RbInBiH [R3m] by PET-OMAD-S (machine-learned potential) -> Voigt–Reuss–Hill shear modulus 10.80 GPa, E_Hill 27.39 GPa, single-crystal elastic constant C11 42.71 GPa, single-crystal elastic constant C12 19.08 GPa, single-crystal elastic constant C13 8.55 GPa, single-crystal elastic constant C33 27.47 GPa
IrCuO4 [Cmmm] by DFT (PBEsol) (remark: doubtful) -> Voigt–Reuss–Hill shear modulus 52.33 GPa, E_Hill 143.4 GPa, ν_H 0.370, v_L (polycrystal) 5.422 km/s, polycrystalline transverse sound velocity 2.461 km/s, Debye temperature from elastic constants 380.4 K
Zr2Cr2CN3 [Imm2] by r2SCAN-L -> net magnetization 0.2 Bohr magnetons per atom
SiS (silicon(II) sulfide) [Cmc2_1] by DFT-LDA (remark: doubtful: the cells may differ in a second way, such as a distortion that only some of them made, so their differences needn't come from the stated change) -> calculated E_g^dir 0.803 eV
Co2Ag3Al3 [P4/mmm] by PET-OMat-S (machine-learned potential) -> formation energy per atom -0.1 eV/atom
La4HF3Cl8 [Imm2] by r2SCAN+D3(BJ) -> calculated E_g^dir 4.352 eV
TaNb3P8 [P1], +3.6% biaxial strain in the (001) plane, other dimensions held by r2SCAN meta-GGA -> elastic strain energy 44.94 meV per atom, average in-plane normal stress (+ tensile, − compressive) 11.69 GPa
AgCuAuI2Br2 [C2] by PET-OMat-S (machine-learned potential) (remark: doubtful: it relaxed to a cell whose proportions differ from the given one's by over 8%) -> volume per atom 33 A^3/atom